First-principles data

Task: estimate the HSE result for BaLaCuTe3 (Pnma).
Answer: calculated least direct gap 1.39 eV and calculated band gap with spin-orbit coupling 1.14 eV

Q: What does r2SCAN, from the optical spectrum give for Zr₄Ga₂S (zirconium gallium sulfide) (C2/m)?
A: The plasma energy of the free electrons is 3.43 eV.

Q: What does r²SCAN give for InHf4N3 (P-6m2)?
A: The formation energy is -1.47 eV/atom.

Task: estimate the r²SCAN result for La4Zn2O (Fd-3m).
Answer: volume 25.2 Å³/atom